Task: estimate the DFT (PBEsol) result for neutral C_{i} in BaCaMgZn (F-43m) (32-atom cell, from the pure elements).
Answer: energy of formation 1.49 eV

Q: What does DFT (PBEsol) give for neutral V_{W} (site 2 of 2) in W2Ir5Pt (Amm2) (32-atom cell, from the pure elements)?
A: The energy of formation is 2.25 eV.

Task: estimate the HSE06 hybrid DFT result for neutral C_{Si} (site 1 of 3) in Hf2WSi3C6 (P3m1) (36-atom cell, from the pure elements) (remark: doubtful: it includes the strain energy of another functional's geometry).
Answer: energy of formation 5.15 eV

Q: What does HSE06+D3(BJ) give for neutral v_{Hf} (next to 3 S and 3 Se) in Hf2VS3Se3 (P1) (36-atom cell, from the pure elements) (remark: doubtful: it includes the strain energy of another functional's geometry)?
A: The energy of formation is 8.94 eV.

Task: estimate the r2SCAN meta-GGA result for a neutral Ca interstitial in Sr2CaP4 (Cc) (28-atom cell, from the pure elements).
Answer: energy of formation 1.49 eV

Q: What does DFT (PBEsol) give for neutral Sn_{Au} (site 2 of 3) in Au5Cu3Sn8 (P-3m1) (48-atom cell, from the pure elements) (remark: doubtful)?
A: The energy of formation is 1.16 eV.

Task: estimate the PET-OMat-S (machine-learned potential) result for a neutral Sr interstitial in Sr6AuN (C2/m) (32-atom cell, from the pure elements).
Answer: energy of formation 1.35 eV

Task: estimate the SevenNet-0+D3(BJ) (machine-learned potential) result for neutral Y_{In} (site 1 of 3) in Y3In3Ga2N8 (Pm) (32-atom cell, from the pure elements).
Answer: energy of formation -3.13 eV

Task: estimate the SevenNet-0 (machine-learned potential) result for neutral Co_{Al} in CoCuAl (P3m1) (27-atom cell, from the pure elements).
Answer: energy of formation -0.07 eV

Q: What does BEEF-vdW give for neutral V_{In} (next to 2 In and 10 Sn) in In3Sn5 (Pmmm) (32-atom cell, In-rich) (remark: doubtful: it includes the strain energy of another functional's geometry)?
A: The energy of formation is 0.22 eV.

Q: What does r2SCAN meta-GGA give for neutral Hf_{Zn} (site 1 of 4) in ordered Hf0.25Ti0.75Zn2 (P3m1) (36-atom cell, from the pure elements) (remark: doubtful)?
A: The energy of formation is 1.47 eV.

Q: What does DFT (PBEsol) give for neutral V_{Sb} (site 1 of 7) in In6AlSb7 (P1) (28-atom cell, from the pure elements)?
A: The energy of formation is 2.40 eV.